Simulation summary

Calculations on the reaction Hf(NMe2)4 → Hf(NMe2)3* + NMe2* (dissociative adsorption) on bare rutile SnO2(110) (1.29 nm² cell) with rev-vdW-DF2//r2SCAN+rVV10 (remark: not checked against measurements; charge probably enters the slab's conduction band, so it's sensitive to the k-mesh and method; sensitive to the slab's thickness) yield a reaction energy (from the separated reactants to the product, at the best site found) of -4.64 eV.

Calculations on one N atom on free-standing graphene with a trivacancy (where it lands) with r2SCAN+rVV10 (remark: bonds of the sheet break open) yield a distance from the sheet's mid-plane of 0.00 Å, a Bader charge of N of -1.28 e, a magnetic moment in the PAW sphere of N of 0.12 μB, a shortest distance from the guest N to the sheet's C of 1.33 Å, a largest displacement of an atom of the sheet of 0.28 Å and a net spin moment of 1 μB.

Calculations on CHCCHCHC/Ir(100) with rev-vdW-DF2 (remark: this method missed its lab check) yield a formation energy (against CH4(g) and H2(g)) of 3.89 eV.

With LAK on r2SCAN geometries, we obtain for an O atom (bonded to 3 In and 1 Zn at 2.02 to 2.26 Å) in amorphous In-Ga-Zn oxide (In:Ga:Zn = 3:2:1) (defect-free, quenched sample 7) (remark: such values missed their lab check; a learned potential made the glass) a quadrupole coupling C_Q of ¹⁷O of 2.63 MHz.

Calculations on an extra N atom in amorphous Al60Ti40 (mean over cells, no tunneling) with r2SCAN + harmonic transition-state theory (remark: not checked against measurements; for H in metallic glasses such barriers are mostly above the measured ones; a learned potential made the glass; may be off by several orders of magnitude) yield a log10 of the diffusivity in m²/s (25 °C) of -39.8, a log10 of the diffusivity in m²/s (100 °C) of -33.2 and a log10 of the diffusivity in m²/s (400 °C) of -21.4.

Calculations on aqueous-phase Si–Ge bond scission by HF + H3O⁺ in the SiGe model cluster Si(GeH3)2(OH)-GeH3 (3 additional explicit water molecules, 1 M preassociated etchant, associative pathway) with r2SCAN-D4/SMD//B3LYP-D4 (remark: this method missed its lab check; ωB97M-V's barriers for Ge and SiGe are far above those from measured etch rates) yield a Gibbs energy barrier at 25 °C (largest rise from the reactants or any minimum reached first) of 109.0 kJ/mol and a log10 of the Eyring rate per bond in s⁻¹ (25 °C, 1 mol/L of preassociated etchant) of -6.3.

With r2SCAN-D4//ωB97X-D3(BJ), we obtain for the gas-phase ligand exchange WH2Cp2 + Al(N(CH3)2)3 → WH(N(CH3)2)Cp2 + AlH(N(CH3)2)2 (remark: not checked against measurements; the saddle lies below the separated products) an activation enthalpy at 298 K (from separated reactants, singlet path) of 98.8 kJ/mol.

Calculations on Bi at the Mg position in tetragonal MgZnSe2 (P-4m2) (alloy with ordered site occupancies) with HSE06 (remark: a charge may not be stable; a lower state may be missing; a further charge may be stable) yield a highest stable charge of 1 e.

With PBEsol, we obtain for the band of the antisymmetric N-C stretch of CH3 bonded to N (the lower in wavenumber of 2 such; one mode per cell) at the reacting site after the step SiMe2(NMe2)2 → SiMe2(NMe2)* + NMe2* on adsorbate-free α-Al2O3(0001) (lateral cell size 1.4 nm²) (remark: not checked against measurements; other bonds also changed, which the equation doesn't show; the product may have lower forms) an infrared intensity (per cell, field normal to the surface) of 0.0 km/mol.

With harmonic transition-state theory on RPBE//rev-vdW-DF2, we obtain for the reaction Ru(chd)(CO)2* → Ru(chd)(CO)* + CO* on Ru(10-11) (chd: 1,3-cyclohexadiene) (remark: an adsorbate's ring lies on the surface, and has nearly left its metal; no saddle was found on the path) a log10 of the backward rate constant in s⁻¹ (300 °C, per site at unit coverages) of 9.5.

With TASK on r2SCAN+rVV10 geometries, we obtain for a ZrO2(100) thin-film capacitor (tetragonal P42/nmc polymorph) with N-terminated TiN(111) electrodes at zero bias (short circuit) (8 cation monolayers, lattice of the polar phase, pc indices, fourfold axis in the plane, pointing along the polar phase's long axis, NaCl-structure TiN pseudomorphically strained to the film, abrupt interfaces, one domain) (remark: the same calculation in HSE06 missed its lab check; an electrode reconstructed) an electron barrier (mean of both interfaces) of 2.06 eV and a hole barrier (mean of both interfaces) of 3.26 eV.

With PBE0-D3(BJ)//ωB97X-D3(BJ), we obtain for the gas-phase dissociative electron attachment e⁻ + Hf(NHtBu)(OMe)3 → Hf(OMe)3 + NHtBu⁻ (remark: not checked against measurements) a thermochemical threshold energy at 0 K of 3.55 eV.

With HSE06, we obtain for the Au–Mn complex (Au_Si–Mn_i) in diamond cubic Si (charge -1, spin 5/2, about C3v symmetry, nucleus: Si with 4 Si at 2.36 to 2.44 Å and 1 Mn at 2.73 Å, 2.73 Å from the atom with the most spin, mean of 3 alike) (remark: sensitive to the k-mesh) a net spin on the atom (in its Voronoi cell) of 0.029 electrons, a net s spin on the atom (in its PAW sphere) of 0.002 electrons, a net p spin on the atom (in its PAW sphere) of 0.007 electrons and a net d spin on the atom (in its PAW sphere) of 0.002 electrons.

Calculations on the Be–Ca complex (Be_Ga–Ca_Ga) in wurtzite GaN (spin state with total moment 1 μB for defect charge +1 and 0 μB for defect charge 0) with HISS (remark: such values missed their lab check) yield an emission width at 0 K (electron capture at charge +1) of 0.59 eV.

Calculations on diffusion of the O interstitial or interstitialcy along the (11-22) twin boundary in WC-type TaN with r2SCAN (remark: not checked against measurements) yield a segregation energy from the same defect in bulk TaN (negative if bound) of -3.87 eV.

Calculations on MoO2Br2* dissociation to MoOBr2* + O* on CH3/Mo(321) with 7.2 CH3 species/nm² (simulation cell of 1.11 nm² in the surface plane) with harmonic transition-state theory on RPBE//rev-vdW-DF2 (remark: the barrier may be too high, as the path starts above the reactants' lowest state; the layer rearranges into a higher form than its reference, and a lower one may exist; the search may have missed a lower arrangement of the layer; may be too fast, as any rise to the separated fragments isn't counted) yield a log10 of the reaction probability per collision from the gas (300 °C, if the layer doesn't block it) of -9.7.

With r2SCAN, we obtain for VSi2 (P6222) (C40 structure, in shear on (0001) along [-12-10], other stresses relaxed) (remark: this method missed its lab check) an ideal shear strength (first peak of the true stress) of 23.9 GPa and a ratio of the ideal strength to the shear modulus of 0.164.

Calculations on one Ca atom on defect-free freestanding single-layer 1T-ZrS2 with RPBE on r2SCAN+rVV10 geometries (remark: the same calculation in r2SCAN+rVV10 missed its lab check) yield a binding energy (at its deepest site, against the free atom, positive if bound) of 3.44 eV.

With r2SCAN+rVV10, we obtain for the etch step F2(g) → 2 F (near the surface, with no covalent bond to it), with none of the surface's bonds parted, where those two aren't free atoms, but lie 2.0 Å apart as the molecule's anion (the first reaction of F2 near the C-C back bond of (*C)3CH) on H-terminated diamond(111), one H per top-layer C atom (periodic slab with a lateral area of 0.88 nm²) (remark: not checked against measurements; a state is metallic, and so sensitive to the k-mesh; the gas has taken charge in one state, which semilocal DFT tends to put too low) a reaction energy (from the separated reactants to the product) of -1.17 eV.

Calculations on the reaction Al-O + HCl → Al-Cl + H-O of one molecule with one Al-O bond in amorphous Zr2Al2O7 (at one 1.78 Å bond picked for a low transition state, with the attacked Al bonded to 4 O, and the leaving O to 1 Al and 2 Zr at angles of 93° and 104° to the bond) with PBE0-D3(BJ) on r2SCAN+rVV10 geometries (remark: a learned potential made the glass) yield a calculated gap of the cell at Γ (before the molecule comes) of 5.81 eV.

Calculations on the chlorine atom adsorbed on the (100) surface of tungsten (Cl coverage 1.2 atoms/nm², lowest-energy site) with RPBE on rescaled rev-vdW-DF2 geometries (remark: the same calculation in rev-vdW-DF2 missed its lab check on pure metals) yield an adsorption energy (Cl taken from gaseous HCl minus ½ H2, negative if exothermic) of -1.97 eV.

Calculations on dissolved Mg in Ni2Si (Pnma) (rich limits set by the pure elements or spontaneous vacancies, ignoring other compounds) with PBEsol on r2SCAN geometries (remark: not checked against measurements; the whole cell distorts, so it may depend on the cell's size; this route is in doubt) yield an equilibrium activation energy of diffusion as an interstitial, from its most stable site (Ni-rich) of 5.86 eV and an equilibrium activation energy of diffusion as an interstitial, from its most stable site (Si-rich) of 4.94 eV.

Calculations on a substrate-free ZrO2 film 6 cation layers thick, cut parallel to the (001) plane of the monoclinic P21/c crystal (2×1 surface cell, unpassivated surfaces, 1 Ca_Zr and 1 V_O per 54 Å² supercell, dopants in the first (outermost) cation layer) with PBEsol on r2SCAN+rVV10 geometries (remark: not checked against measurements) yield a solution energy (taking up rock-salt CaO and giving off monoclinic ZrO2) of -0.628 eV per Ca and a change on doping in the vacuum-level step (face near the dopants minus far face) of -1.37 eV.

Calculations on the elementary step *SiFI2 → *SiFI + *I on tetragonal-phase MoSi2(110) with mixed Mo/Si termination with harmonic transition-state theory on rev-vdW-DF2 (remark: this method missed its lab check on barriers) yield a log10 of the forward rate constant in s⁻¹ (200 °C) of 10.7, a log10 of the forward rate constant in s⁻¹ (300 °C) of 11.2, a log10 of the forward rate constant in s⁻¹ (400 °C) of 11.4 and a log10 of the backward rate constant in s⁻¹ (300 °C, per site at unit coverages) of 13.0.